Simulation summary

r²SCAN+rVV10 gives Hf₃TiAu₆ (Amm2) a net spin moment of 0.17 μB per atom.
GGA-PBEsol predicts that CaReF₆ (R3̄) (uniaxially strained by -0.8% along [0001]) has a net spin moment of 0.38 μB per atom.